DFT results

InGaZnO<sub>4</sub> quenched into the amorphous state at 3 K ps⁻¹, In atom (bonded to 5 O; 3.74 Å from the defect) at interstitial H (charge -1; as H on metal; nearest metals In at 1.7 Å, Zn at 2.5 Å, Ga at 2.7 Å, Ga at 2.7 Å and Ga at 3.6 Å) by r2SCAN (remark: not checked against measurements; a learned potential made the glass; usually not the lowest form at this charge; includes a lasting rearrangement of the glass; without the cell's charged background, about 0.2 eV higher per unit of positive charge; with the core hole its sign may differ) → ΔE<sub>B</sub>(In 1s, initial state) with respect to the pristine-film In average -0.02 eV, defect-induced initial-state shift in the In 1s binding energy of the same atom 0.00 eV